Calculated properties

crystal, system, theory, remark, E_vac − E_VBM [eV]
Ga2TeSe, "sheet, +3% uniaxial strain along a shortest lattice vector", DFT-r2SCAN, doubtful, 5.83
SnSSe, sheet, DFT-PBE, doubtful, 6.07
ZrTi2SnS8, "two-dimensional structure, ε_biax = +4% in plane", PBEsol+SOC, -, 6.44
TiSeTe, two-dimensional structure, DFT-PBE, -, 5.31
MoWS2Te2, two-dimensional structure, r2SCAN+rVV10, doubtful, 5.95
WMo3S8, two-dimensional structure, HSE06@PBE, -, 6.06
GeCrTe3, "sheet, +3.2% biaxial strain in its plane", DFT (LDA), -, 5.45
Sb2S3, sheet, DFT-HSE06, -, 6.28